HSE06 without spin-orbit coupling, at 300 K predicts that Cu₂₄SbP₇Se₁₆S₁₆ (No. 8) (carriers: electrons) has a density-of-states mass of the electrons in HSE06 without spin-orbit coupling of 1.00 mₑ.
HSE06 without spin-orbit coupling, at 300 K predicts that Cu₃PSe₂S₂ (No. 31) (carriers: electrons) has a density-of-states mass of the electrons in HSE06 without spin-orbit coupling of 0.85 mₑ.